Simulation summary

Compound; Space group; Case; Functional; Remark; Result
4H-SiC; -; Mg(Si)-Si(C) pair, on the quasi-cubic site of C and the quasi-cubic site of Si, net spin 0 μB at charge 0 and 1 μB at charge -1; hybrid DFT (HSE06); such values missed their lab check; "relaxation energy (charge 0, from the geometry of charge -1) 0.34 eV; Huang Rhys factor (charge 0, from the geometry of charge -1) 7.1; effective phonon energy (charge 0, along the 0/-1 configuration coordinate) 40 meV; relaxation energy (charge -1, from the geometry of charge 0) 0.38 eV; Huang Rhys factor (charge -1, from the geometry of charge 0) 7.6; effective phonon energy (charge -1, along the 0/-1 configuration coordinate) 42 meV"
HfZrO4; Pc; N on O's site, on the O site with 2 Hf + 1 Zr neighbours at a mean 2.11 Å, net spin 0 μB at charge +1 and 1 μB at charge 0; hybrid DFT (HSE06); "a lower electronic state was found; one charge is never the lowest (negative U); from an extrapolated curve; such values missed their lab check"; relaxation energy (charge 0, from the geometry of charge +1) 4.23 eV